Calculated properties

the aqueous reaction H2O2 + Si(OH)(PH2)(SiH3)2 → H2O + Si(OH)(PH2)(SiH3)(OSiH3), undissociated molecules at 1 mol/L in pure water, no explicit solvent
functional: ωB97M-V/C-PCM//B3LYP-D4
remark: checked against only a few measurements
Gibbs free energy of reaction at 25 °C: -527.3 kJ/mol

aq. reaction producing SiHF(GeH3)2 + H2 from HF + SiH2(GeH3)2, 1 M undissociated species in pure water, implicit solvent only
functional: LC-ωPBE-D3(BJ)/SMD//B3LYP-D4
remark: checked against only a few measurements; the continuum hydrates HF too weakly
Gibbs free energy of reaction at 25 °C: -71.3 kJ/mol

aq. reaction producing CH3COOH + GeF3(OSnH3) from CH3C(O)OOH + GeF3(SnH3), 1 M undissociated species in pure water, implicit solvent only
functional: PBE0-D3(BJ)/SMD//B3LYP-D4
remark: checked against only a few measurements
Gibbs free energy of reaction at 25 °C: -308.5 kJ/mol

the aqueous reaction CH3C(O)OOH + H13FSi9 (SMILES F[Si]12[SiH2][SiH]3[SiH2][SiH]([SiH2][SiH]1[SiH2]3)[SiH2]2) → CH3COOH + H13FOSi9 (SMILES F[Si]12O[SiH]3[SiH2][SiH]([SiH2][SiH]([SiH2]3)[SiH2]1)[SiH2]2), undissociated molecules at 1 mol/L in pure water, no explicit solvent
functional: ωB97M-V/SMD//B3LYP-D4
remark: checked against only a few measurements
Gibbs free energy of reaction at 25 °C: -509.9 kJ/mol
electronic energy of reaction: -517.6 kJ/mol

the aqueous reaction H3PO4 + Si(OH)(OSiH3)2(NHSiH3) → SiH3(NH2) + Si(OH)(OSiH3)2(OP(O)(OH)2), undissociated molecules at 1 mol/L in pure water, no explicit solvent
functional: DLPNO-CCSD(T)/CBS//B3LYP-D4 plus ωB97M-V/SMD solvation
remark: checked against only a few measurements
Gibbs free energy of reaction at 25 °C: -31.7 kJ/mol

the aqueous reaction HF + H8OSi4 (SMILES O[SiH]1[SiH2][SiH2][SiH2]1) → SiHF(OH)(SiH2SiH2SiH3), undissociated molecules at 1 mol/L in pure water, no explicit solvent
functional: PBE0-D3(BJ)/SMD//B3LYP-D4
remark: checked against only a few measurements; the continuum hydrates HF too weakly
Gibbs free energy of reaction at 25 °C: -140.9 kJ/mol

aq. reaction producing ZrF3(OH) + Zr(OH)4 from H2O + Zr(OH)3(OZrF3), 1 M undissociated species in pure water, implicit solvent only
functional: ωB97M-V/C-PCM//B3LYP-D4
remark: checked against only a few measurements
Gibbs free energy of reaction at 25 °C: 10.7 kJ/mol

aq. reaction producing Si(OH)2(GeH3)2 + GeH4 from H2O + Si(OH)(GeH3)3, 1 M undissociated species in pure water, implicit solvent only
functional: LC-ωPBE-D3(BJ)/SMD//B3LYP-D4
remark: checked against only a few measurements
Gibbs free energy of reaction at 25 °C: -76.7 kJ/mol

the aqueous reaction H2O + In(OH)2(NH2)(H2O) → NH3 + In(OH)3(H2O), undissociated molecules at 1 mol/L in pure water, no explicit solvent
functional: DLPNO-CCSD(T)/CBS//B3LYP-D4 plus ωB97M-V/SMD solvation
remark: checked against only a few measurements
Gibbs free energy of reaction at 25 °C: 34.4 kJ/mol

[BF2(OH)2]⁻ + H2O → [BF(OH)3]⁻ + HF (in water), 1 M undissociated species in pure water, implicit solvent only
functional: ωB97M-V/SMD//B3LYP-D4
remark: ωB97M-V favors borates' fluorination far too much, to judge by measurements; the continuum hydrates HF too weakly
Gibbs free energy of reaction at 25 °C: 54.4 kJ/mol
electronic energy of reaction: 61.6 kJ/mol

aq. reaction producing SiF(OCH3)(OSiH3)2 + SiH3(OH) from Si(OCH3)(OSiH3)3 + HF, 1 M undissociated species in pure water, implicit solvent only
functional: DLPNO-CCSD(T)/CBS//B3LYP-D4 plus ωB97M-V/SMD solvation
remark: checked against only a few measurements; the continuum hydrates HF too weakly
Gibbs free energy of reaction at 25 °C: -27.2 kJ/mol

aqueous reaction H2O + Si(OH)3(OSiF2(OSi(OH)3)) → Si(OH)4 + Si(OH)3(OSiF2(OH)), 1 M undissociated species in pure water, implicit solvent only
functional: DLPNO-CCSD(T)/CBS//B3LYP-D4 plus ωB97M-V/SMD solvation
remark: checked against only a few measurements
Gibbs free energy of reaction at 25 °C: 5.0 kJ/mol